formula; space group; method; bulk modulus [GPa]
Ir4Ni5Pt; Amm2; PET-OMat-S (machine-learned potential); 248